* CdMg5 (space group #12), neutral Cd_i defect, 36-atom cell, Mg-rich: LAK (remark: doubtful: it includes the strain energy of another functional's geometry) energy of formation 2.3 eV
* PbCdO2 (space group #99), 2D sheet, 4 layers: rev-vdW-DF2 theoretical bandgap 0.7 eV
* ZrP2 (zirconium diphosphide) (space group #62), (010) surface plane, 3.5 Å film: GGA-PBEsol mean density of states in a window of roughly ±0.2 eV centred on EF 0.316 states/eV per atom
* NiPd2IrGe2 (space group #115), (001) surface plane, 6.4 Å film: GGA-PBEsol work function 4.8 eV
* ZnGePAs (space group #160), (11-20) surface plane, 7.8 Å film: LDA (remark: doubtful: it includes the strain energy of another functional's geometry) surface energy per unit area 0.8 J/m²
* MoTaCN (space group #187), O_N defect, 1 in 8: GGA-PBEsol mean density of states in a window of roughly ±0.4 eV centred on EF 0.486 states/eV per atom
* ordered Sn0.25Si0.75 (space group #160), (11-20) surface plane, 4.1 Å film, hydrogen-capped: LDA theoretical bandgap 1.9 eV
* In3Ga2P2As3 (space group R3m), (11-20) surface, 4.1 Å film: r²SCAN surface energy per unit area 0.5 J/m²
* wurtzite CdS (space group P63mc), (11-20) surface, 8.4 Å film: LDA surface energy per unit area 0.5 J/m²
* Al2Hf4CN (space group #164): GGA-PBE mean density of states in a window of roughly ±0.2 eV centred on EF 0.358 states/eV per atom
* ordered MoS0.5Se1.5 (space group #164), neutral S_i defect, 36-atom cell, from the pure elements: LDA (remark: doubtful: it includes the strain energy of another functional's geometry) energy of formation 1.2 eV
* SnSi5 (space group #156), (11-20) surface plane, 6.0 Å film, hydrogen-capped: revPBE theoretical bandgap 1.5 eV
* BaCa2S3 (space group P-3m1): HSE06@PBE theoretical minimum direct band gap 3.618 eV
* ordered Ta0.5Nb0.5P (space group #44), (010) surface plane, 10.0 Å film: GGA-PBE surface energy per unit area 2.7 J/m²
* pyrophanite (manganese titanate), Nb_Ti defect, 1 in 8: GGA-PBEsol cell length a 5.095 Å, lattice parameter c 14.14 Å, mean dopant–neighbour distance over the 6 closest atoms 2.009 Å, ΔV_atom/V_atom 1.040 %
* ScTlCaN2 (space group #160), (11-20) surface plane, 6.8 Å film: PET-OMAD-S (machine-learned potential) surface energy per unit area 1.3 J/m²
* ordered ZnTe0.75Se0.25 (space group #215): MACE-MPA-0 (machine-learned potential) transverse wave speed cT in a polycrystalline solid 1.997 km s⁻¹, θD from the mean sound velocity 218.2 K
* VPd3Ni2Si2Ge (space group Pm): SCAN mean density of states in a window of roughly ±0.4 eV centred on EF 0.506 states/eV per atom, degree of spin polarisation around EF -4.64 %, maximum site-projected spin moment 1.713 Bohr magnetons
* 4H-tin disulfide, 2D sheet, 3 layers: HSE06 ionization potential 7.3 eV [lab value: SnS2 (P-3m1): ionisation energy = 6.44 eV (single crystal, 300 K, slight surface contamination, possible band bending, XPS)]
* Zn2Al5 (space group C2/m), neutral Zn-on-Al antisite (next to 10 Al and 2 Zn), 35-atom cell, Zn-rich: MACE-MPA-0 (machine-learned potential) energy of formation 0.1 eV
* alpha-cristobalite silica (space group #92), (001) surface plane, 5.3 Å film: HSE06@PBE ionization potential 9.4 eV [lab value: SiO2 (amorphous): ionisation energy = 9.4 eV]
* ordered AlP0.5As0.5 (space group #6): PET-MAD-S 1.6 (machine-learned potential) B0 73 GPa
* H2ZnO2 (space group #164), 2D sheet, 3 layers: PBE+D3(BJ) cleavage energy Ecl 0.6 J/m²
* ordered In0.5Ga0.5S0.75Se0.25 (space group #156), Br_S defect (site 3 of 3), 1 in 12: HSE06 theoretical width of the largest electronic gap close to EF 1.338 eV, theoretical HOMO-LUMO energy gap ΔEHL 0.000 eV